First-principles data

* Ge2Si [No. 156], neutral vacant Ge site (site 7 of 8), 36-site supercell: hybrid DFT (HSE06) (remark: doubtful: the moment doesn't fit the electron count, so bands are partly filled on this k-mesh) calculated energy separation between the highest filled and lowest empty states 0.000 eV, M_tot per cell 1 μB, maximum spin magnetic moment on a single atom 0.122 μB
* Ga2TeSe, neutral Ga antisite on the Se site in a sheet, 36-site supercell: HSEsol (remark: doubtful: the step to a band edge, which was taken from another method's bands, may not hold here) calculated energy separation between the highest filled and lowest empty states 0.247 eV
* Ge4S7Se [No. 156], P-for-S substitution (site 2 of 7), x_P = 3.57%: hybrid DFT (HSE06) (remark: doubtful: the step to a band edge, which was taken from another method's bands, may not hold here) calculated energy separation between the highest filled and lowest empty states 0.000 eV
* lead zirconate titanate 50/50 [No. 25], neutral vacant O site (next to 2 Zr), 30-site supercell: r2SCAN0 calculated energy separation between the highest filled and lowest empty states 2.293 eV
* 4H-germanium, Ga at a substitutional site (site 2 of 2), doped with 12.5% gallium and biaxially strained by -3% in the (0001) plane: GFN1-xTB (tight binding) calculated energy separation between the highest filled and lowest empty states 0.000 eV
* Li4H8O4Br3Cl [No. 6], Ni-for-Li substitution (site 3 of 3), x_Ni = 12.5%: hybrid DFT (HSE06) calculated energy separation between the highest filled and lowest empty states 2.876 eV, M_tot per cell 1 μB, maximum spin magnetic moment on a single atom 0.932 μB
* Ga2Al3As4Sb [No. 8], Sn-for-Ga substitution (next to 1 As and 3 Sb), substitution level 1/6: PBE+D3(BJ) calculated energy separation between the highest filled and lowest empty states 0.000 eV
* ε-indium(II) selenide, As-for-Se substitution (site 1 of 2), x_As = 25%: PBE+D2 calculated energy separation between the highest filled and lowest empty states 0.000 eV
* indium monoantimonide [No. 156], neutral vacant Sb site, 36-site supercell: DFT-LDA calculated energy separation between the highest filled and lowest empty states 0.000 eV
* B20 RhSi [P213], As substituting for Si, 1 in 16: DFT-LDA calculated energy separation between the highest filled and lowest empty states 0.000 eV
* orthorhombic dicalcium silicide, Co-for-Ca substitution (4-fold site), substitution level 1/16: DFT-LDA (remark: doubtful: the moment doesn't fit the electron count, so bands are partly filled on this k-mesh) calculated energy separation between the highest filled and lowest empty states 0.000 eV
* WMoS2Te2 [No. 187]: hybrid DFT (HSE06) calculated energy separation between the highest filled and lowest empty states 0.121 eV
* B20 cobalt monogermanide [No. 198], Zn-for-Ge substitution, substitution level 1/16: AM05 calculated energy separation between the highest filled and lowest empty states 0.000 eV
* W2S3Te [P3m1], neutral S vacancy (site 3 of 3), 24-atom cell: PBE+D3(BJ) calculated energy separation between the highest filled and lowest empty states 0.000 eV
* calcium difluoride [No. 139], neutral Cu interstitial, 24-atom supercell at +1% (001) epitaxial strain: HSE06+D3(BJ) calculated energy separation between the highest filled and lowest empty states 1.367 eV, M_tot per cell 1 μB, maximum spin magnetic moment on a single atom 0.355 μB
* WMoO6 [No. 99], neutral Mo antisite on the W site, 32-site supercell: DFT (PBEsol) calculated energy separation between the highest filled and lowest empty states 0.069 eV
* PtPdSe2S2 [No. 14], neutral Se antisite on the Pd site, 24-site supercell: rev-vdW-DF2 calculated energy separation between the highest filled and lowest empty states 0.198 eV, calculated maximum gap around the Fermi energy 0.211 eV
* rocksalt lead monosulfide, neutral S antisite on the Pb site, 32-site supercell: DFT (PBE) (remark: doubtful: the moment doesn't fit the electron count, so bands are partly filled on this k-mesh) calculated energy separation between the highest filled and lowest empty states 0.000 eV
* SnSi2 [Cm]: DFT (PBEsol) calculated energy separation between the highest filled and lowest empty states 0.000 eV
* GeSi7 [R3m], Ga substituting for Ge, 1 in 4: DFT (PBEsol) calculated energy separation between the highest filled and lowest empty states 0.000 eV
* InGaSe2 [No. 160], +2% biaxial strain in the (0001) plane, indexed on the ordered cell: optB86b-vdW calculated energy separation between the highest filled and lowest empty states 0.085 eV
* W4Se5Te3 [Pm], Fe substituting for W (site 2 of 4), 1 in 8: rVV10 calculated energy separation between the highest filled and lowest empty states 0.000 eV
* Hf2TiS3Se3 [No. 156], As-for-S substitution (site 3 of 3), x_As = 8.33%: DFT-LDA calculated energy separation between the highest filled and lowest empty states 0.000 eV
* MgCdPI [No. 156], neutral P antisite on the I site, 36-atom supercell, -1% in-plane biaxial strain, (0001)-oriented in the ordered crystal's frame: HSE03 calculated energy separation between the highest filled and lowest empty states 0.000 eV, maximum spin magnetic moment on a single atom 0.117 μB